First-principles data

compound  space group  system  functional  remark  result
WF6 on aminated m-HfO2(001) with 3.8 nm⁻² of bridging NH2 and 3.8 nm⁻² of bridging OH  -  coverage 0.95 per nm², reacted: split into WNH2F5 (with NH2 from the surface, on Hf and O) and F (on Hf), 1 W-F bond opened  HSE06-D3//r²SCAN+rVV10  not checked against measurements; the surface is metastable, as it has a lower form; other products may be lower  reactive adsorption energy from the gas (negative if exothermic) -1.95 eV
beta-Ga2O3  C2/m  Te on O's site, on the O site with 3 Ga neighbours at a mean 1.91 Å, net spin 1 μB at charge +1 and 0 μB at charge 0  r²SCAN  one charge is never the lowest (negative U)  ΔQ (+1/0) 3.78 amu^½ Å; maximum atomic displacement between charge states +1 and 0 0.27 Å
gaseous CoMe2  -  name: dimethylcobalt  ωB97X-D3(BJ)  -  vibrational zero-point energy 1.882 eV
3C-SiC  -  Li(C) defect, +3 charge state, Li relaxes to an interstitial-like position next to the vacated site  HSE06 (partly with r²SCAN force constants) + T-matrix  not checked against measurements; the defect's scattering is probably a little low; a weak resonance can come from the cell's size; from a small supercell, whose images affect the defect strongly  resonant frequency of phonon–defect scattering 5.3 THz
hydroxylated m-ZrO2(-111), bridging OH coverage 4.5 nm⁻²  -  tetrakis(tert-butoxo)hafnium adsorbed, surface cell area 1.33 nm²  r²SCAN+rVV10  not checked against measurements; includes a rearrangement of the surface  adsorption energy for molecular (undissociated) adsorption, negative if favourable -2.63 eV
amorphous Si3N4 film surface with NH2 and NH site densities of 4.3 and 4.3 nm⁻², respectively  -  reaction [CHO2]* + Ru(tmm)(CO)3 → [CHO2]Ru(tmm)(CO)2* + CO (Ru(tmm)(CO)3 = tricarbonyl(trimethylenemethane)ruthenium) at a full inhibitor layer of HCOOH (bound by HCOOH + NH2* → CHO2* + NH3; 4.3 per nm²), at a gas pressure of 10 Pa, in a 1.16 nm² simulation cell  transition-state theory on optB88-vdW//r²SCAN+rVV10  not checked against measurements; an unconfirmed saddle; its edge-sharing tetrahedra may be unusually reactive; one patch of a glass that a learned potential made; the slab has a lower form; with estimated vibrations  log10 of the site-normalised net rate (s⁻¹) at 150 °C, parallel reactions not considered -13.1; log10 of the site-normalised net rate (s⁻¹) at 250 °C, parallel reactions not considered -10.6; log10 of the site-normalised net rate (s⁻¹) at 350 °C, parallel reactions not considered -8.9
OH on unpassivated, bare Al(111)  -  coverage 0.91 × 10¹⁴ cm⁻², molecular state  r²SCAN+rVV10  -  shortest adsorbate–surface O–Al distance 2.03 Å; largest adsorption-induced change in O-H bond length -0.002 Å
zinc blende Si0.5Ge0.5  F-43m, cubic  (F(i)–O(i)) defect complex, an ordered alloy, charge -1, Cs symmetry, local vibrational mode: the 3rd highest of 7 found about its light atoms, mainly a stretch of Si-F  r²SCAN  the defect has a further local mode, which wasn't calculated  harmonic frequency 460 cm^-1; harmonic vibrational frequency (64-site supercell, single k-point) 462 cm^-1; ¹⁸O-labelled mode wavenumber in the harmonic approximation (label replacing the ¹⁶O of the defect) 459 cm^-1; ω_harm (²⁸Si → ³⁰Si at one Si 1.63 Å from defect O) 456 cm^-1
bare Mo(110) surface  -  reaction MoO2Cl2 → MoO2Cl* + Cl* at a full inhibitor layer of benzaldehyde (bound by benzaldehyde → C7H5O* + ½ H2; 2.0 per nm²), surface cell area 1.54 nm²  optB88-vdW//r²SCAN+rVV10  not checked against measurements; the inhibitors move aside, over an unknown barrier  reaction energy to the adsorbed products, relative to the separated reactants -1.36 eV
(0001)-oriented α-Al2O3 with a hydroxylated surface (15.3 bridging OH sites/nm²)  -  band of the O-H stretch of weakly hydrogen-bonded OH bonded to two Al (the lower in wavenumber of 2 such; one mode per cell) at the reacting site after the step O-H* + SiMe2(NMe2)2 → O-SiMe2(NMe2)* + HNMe2, 1.4 nm² surface cell  PBEsol  not checked against measurements; the product may have lower forms  IIR per cell (E ⊥ surface) 29 km/mol
monoclinic (P21/c) ZrO2 with Ge on 6.25% of the cation sites  -  clamped to the polar phase's (111) plane at +2% biaxial strain, in its own lowest orientation, one quasi-random Zr30Ge2O64 cell  r²SCAN+rVV10  not checked against measurements  shortest axis of the pseudocubic unit cell 4.968 Å; pseudocubic lattice parameter bpc, with apc ≤ bpc ≤ cpc 5.158 Å; long-axis lattice parameter of the pseudocubic cell 5.305 Å
gaseous AlMe2  -  name: dimethylaluminium  ωB97X-D3(BJ)  -  centre-to-ligand Al–C distance 1.971 Å; ∠C–Al–C 117 °
aqueous cleavage of the Si-O bond of SiH-O at a corner of the cage Si4O6, whose other corners bear H (a cluster model of hydrogen silsesquioxane) by OH⁻  -  with 3 extra explicit water molecules and 1 M etchant, via an associative route  B3LYP-D4/C-PCM  this method missed its lab check; rough, as its top isn't a saddle  rise in G at 25 °C evaluated between the same two points as the ωB97M-V barrier 38.8 kJ mol⁻¹
pristine NiAl (110) facet  -  surface Al atom (bonded to 6 Ni and 3 Al, and to Cl of the adsorbate; 0.1 Å above the adsorbate-free surface's top heavy atom; one of 4 alike) beside intact adsorbed HfCl4, adsorption density 1.08 nm⁻²  r²SCAN ΔSCF on r²SCAN+rVV10 geometries  its lab check passed, but had no case like this  Al 2p3/2 relative binding energy (substrate line set to zero) 0.34 eV; initial-state contribution to the Al 2p3/2 core-level shift relative to the substrate peak 0.51 eV; screening component of the substrate-referenced aluminum 2p3/2 binding-energy shift -0.17 eV
the aqueous cleavage of the Si-O bond of SiF3-OGe(OH)3 (a cluster model of SiGe's oxide) by water (helped by H3PO4)  -  3 further explicit waters, etchant at 1 mol/L, associative path  r²SCAN-D4/SMD//B3LYP-D4  this method missed its lab check; in ωB97M-V/SMD it lies below a neighboring minimum, so is no barrier from that side  ΔG‡ of TS5 measured from the separated reactants (H-transfer step, 25 °C) 16.2 kJ mol⁻¹; Gibbs energy ΔG of transition state 6 (silicon–oxygen bond cleavage) at 25 °C referenced to the reactants at infinite separation 20.6 kJ mol⁻¹
monolayer of GeSe isostructural with SnS  -  εxx = εyy = +1%, geometry optimized from a polar structure  r²SCAN+rVV10  not checked against measurements  2D stress in the armchair direction (tensile positive) 0.36 N/m; σ_2D along the zigzag direction (tensile > 0) 0.65 N/m
cubic W  Im-3m, cubic  O atoms dispersed at random in the lattice interstices, 3.0 defects per 100 lattice sites  PBEsol  -  typical O–O NN distance 4.30 Å; typical distance d(O–W) to the closest W atom 1.95 Å; typical W–W NN distance 2.69 Å
one Cu atom on free-standing monolayer 1H-MoTe2 with O in place of one Te of the upper face  -  -  rev-vdW-DF2 on r²SCAN+rVV10 geometries  not checked against measurements  through-sheet diffusion barrier from above, starting at the landing site 0.82 eV; through-layer migration barrier for an atom landing on the lower face, relative to its landing site 0.73 eV
fluorinated wurtzite ZnO(10-10), with 11.9 F per nm²  -  surface O atom (bonded to 3 Zn, and to Hf of the adsorbate; 1.7 Å below the adsorbate-free surface's top heavy atom) beside reacted HfCl4 (split into Cl3Hf (on F, O and Zn) and Cl (on Zn)), adsorption density 0.75 nm⁻²  r²SCAN on r²SCAN+rVV10 geometries  the surface is metastable, as it has a lower form; other products may be lower  Bader charge on O in the ground state -1.26 e; Bader charge of O with the core hole (hole charge included) -0.80 e
gaseous SnMe2  -  name: dimethyltin  B2GP-PLYP-D3(BJ)//ωB97X-D3(BJ)  not checked against measurements  vertical ionization energy 7.99 eV; AIE 7.66 eV; VEA 0.62 eV; adiabatic electron affinity Eea 0.71 eV; VDE (anion) 0.72 eV
an isolated pair of neutral O and Zn atoms  -  lowest electronic state found, relative to the separate atoms  scalar-relativistic ωB97M-V  not checked against measurements  two-body interaction energy at 0.125 Å separation 11408.5 eV; two-body interaction energy at 0.15 Å separation 8211.7 eV; two-body interaction energy at 0.2 Å separation 4653.0 eV; two-body interaction energy at 0.25 Å separation 2908.5 eV; two-body interaction energy at 0.3 Å separation 1959.8 eV; two-body interaction energy at 0.35 Å separation 1352.8 eV
cubic Ru  Fm-3m, cubic  1/6[11-2](111) slip, twinning slip on the layer neighbouring an intrinsic stacking fault  r²SCAN  not checked against measurements  γus (normal relaxation only, referenced to perfect crystal) 187 mJ/m²; normalized displacement at the GSFE curve maximum, with atoms relaxed only normal to the fault plane 0.53; ideal shear strength (atoms relaxed only normal to the slip plane) 15.65 GPa; generalized stacking fault energy (GSFE) at the end of the slip path, referenced to the perfect crystal, relaxed only normal to the fault plane -427 mJ/m²
Sc_Al–O_N complex at the 180° domain wall lying in the (21-30) plane of wurtzite AlN  -  IDB* structure, kink-kink separation 2.5 cells, kink-mediated wall motion using the existing kinks, charge q = +1, defect at (0.333, 0.667, 0) + (0.333, 0.667, 0.5) in nonpolar-parent fractional coordinates, areal density 1/(82 Å²) on the wall  LDA on r²SCAN+rVV10 geometries  not checked against measurements; uncorrected for its images' field, which can attract the wall  barrier to the wall stepping through the defect in the more favourable direction 0.563 eV; energy barrier for the domain wall to step through the defect in the harder direction 0.708 eV; overall energy barrier for the domain wall to pass the defect, easier direction 1.166 eV; overall DW propagation barrier across the defect site (harder direction) 1.470 eV
non-crystalline In-Zn oxide of metal composition In:Zn = 5:1  -  In atom (with a share of the trapped electrons; neighbours O at 2.09, 2.24, 2.30, 2.35 and 2.61 Å; nearest metal In at 2.83 Å; 2.66 Å from the defect) at interstitial H (charge -1; as a hydroxyl; nearest metals In at 2.4 Å, In at 2.7 Å, In at 2.7 Å, In at 2.7 Å and In at 2.8 Å)  r²SCAN  such values missed their lab check, which had only other elements; a learned potential made the glass; it may ionize in a larger cell; metals trap two of the electrons, and in HSE06 such forms are almost never as stable as charge +1  quadrupole coupling constant C_Q of ¹¹⁵In -314 MHz; asymmetry parameter of the nuclear quadrupole interaction 0.62
gas-phase dissociative ionization e⁻ + RhMe → Rh + CH3⁺ + 2 e⁻  -  -  PBE0-D3(BJ)//ωB97X-D3(BJ)  not checked against measurements; a ground state's spin is unsure; an atom's spin-orbit lowering may be too small  thermodynamic energy threshold E_thr at 0 K 12.32 eV
gas-phase reaction SiCl3(CH2CH2CH3) + Si(OSiH3)3 → SiCl2(CH2CH2CH3) + SiCl(OSiH3)3  -  second reactant: a molecular model of an E′ centre, which is a threefold Si with an unpaired electron; surface modeled: silica  transition-state theory with Eckart tunneling on r²SCAN-D4//ωB97X-D3(BJ)  not checked against measurements  log10 of the high-pressure-limit rate constant (cm³ molecule⁻¹ s⁻¹) at 100 °C -23.7; log10 of the high-pressure-limit rate constant (cm³ molecule⁻¹ s⁻¹) at 200 °C -22.3; log10 of the high-pressure-limit rate constant (cm³ molecule⁻¹ s⁻¹) at 300 °C -21.3; log10 of the high-pressure-limit rate constant (cm³ molecule⁻¹ s⁻¹) at 400 °C -20.6
BuPO3H2 adsorbed on TiN(111), with a full layer of O in the places of the next N, and H on one O in three  -  coverage 0.62 per nm², intact  rev-vdW-DF2  not checked against measurements; an idealized termination  E_ads (negative for stable adsorption) -1.51 eV
BPSG dielectric containing three boron and two phosphorus atoms per 14 silicon atoms (represented by Si28B6P4O75)  -  one HF molecule, passing through a ring of 8 Si, 2 B and 10 O at one periodic cell's bottleneck, centred 2.28 Å from the nearest atom of the undisturbed structure, closest contact 1.49 Å between H of the gas and O of the glass  r²SCAN+rVV10  not checked against measurements; the glass is a bond-switching model; for the intact gas, which may also react with the glass  activation energy for permeation, from the gas phase to the top of the easiest path through the glass 0.15 eV; diffusion energy barrier ΔE_diff (top of the easiest pathway through the glass, with the lowest-energy site as zero) 0.92 eV; ΔE_ZPE for the barrier to permeation 0.09 eV
near-interface oxygen vacancy in a-SiO2/a-InGaZnO4  -  6.4 Å into the amorphous InGaZnO4 from interface 1, total charge 0, reaction: the O vacancy + H2 → 2 H on its cations  RPBE  one path at one site in one model; may include a change elsewhere in the stack; not checked against measurements  reverse barrier 0.95 eV
gas-phase ligand exchange Ni(CH2CHCH2)Cp + AlCl3 → NiCpCl + Al(CH2CHCH2)Cl2  -  -  CCSD(T)//ωB97X-D3(BJ)  not checked against measurements; a large T1 diagnostic  H(products) − H(reactants) at 298 K 123.6 kJ mol⁻¹
gas-phase EI fragmentation SbF2Cl + e⁻ → [SbF2]⁺ + Cl + 2e⁻  -  -  B2GP-PLYP-D3(BJ)//ωB97X-D3(BJ)  not checked against measurements  thermodynamic energy threshold E_thr at 0 K 12.19 eV
monoclinic InGaZnO4  P2/m, monoclinic  S(O) defect, ordered cation arrangement, O site bonded to 3 In and 1 Zn at 2.12 Å on average, net magnetization 0 μB (q = +4), 1 μB (q = +3)  HSE06  it has rearranged away from the named sites; one charge is never the lowest (negative U); an unsure charge correction  (4+/3+) thermodynamic transition level above the valence band edge 2.08 eV; (4+/3+) thermodynamic transition level below the conduction band edge 0.94 eV